First-principles data

crystal & symmetry & functional & rigidity modulus [GPa] & E-modulus [GPa] & Poisson's ratio σ & crystallographic density D_x [g/cm^3] & hydrostatic bulk modulus [GPa] & universal anisotropy index A^U \\
\hline
hexagonal Ba3AsP2 & P-62m & r²SCAN+rVV10 & 17.7 & 46.4 & 0.31 & 4.46 & 39.8 & 0.13 \\